Computed values

Q: What does r2SCAN+rVV10 give for a Si atom (in Cl2Si; bonded to 2 Cl, and to 2 Pt of the surface) of reacted SiH2Cl2 (split into Cl2Si (on Pt) and 2 × H (on Pt)) on bare Pt(111) (coverage 0.94 per nm²) (remark: other products may be lower)?
A: The bond length Si-Cl is 2.05 Å, the bond length Si-Pt (to the surface) is 2.28 Å and the height above the adsorbate-free surface's top heavy atom is 2.0 Å.